Computed values

* Ta4W5 [P-3m1]: PET-OMAD-S (machine-learned potential) lowest optical phonon frequency at Γ (imaginary shown as negative) 88.31 cm-1
* Ta2Ir intermetallic [I4/mmm]: PET-OMat-S (machine-learned potential) lowest optical phonon frequency at Γ (imaginary shown as negative) 94.34 cm-1
* Sn5Si4C3 [Pm]: PET-OMat-S (machine-learned potential) lowest optical phonon frequency at Γ (imaginary shown as negative) 55.13 cm-1
* NaBaZnBi intermetallic [F-43m]: DFT (PBEsol) lowest optical phonon frequency at Γ (imaginary shown as negative) 59.63 cm-1
* Sc5HfMn4 intermetallic [P4/mmm]: DFT (PBEsol) lowest optical phonon frequency at Γ (imaginary shown as negative) 50.91 cm-1
* MnTaNb intermetallic [P3m1]: DFT (PBEsol) lowest optical phonon frequency at Γ (imaginary shown as negative) 169.3 cm-1
* LaIr2Ga2 intermetallic [P4/nmm]: DFT (PBEsol) lowest optical phonon frequency at Γ (imaginary shown as negative) 40.84 cm-1
* Co6BPb2 [P-62m]: PET-OMat-S (machine-learned potential) lowest optical phonon frequency at Γ (imaginary shown as negative) 61.47 cm-1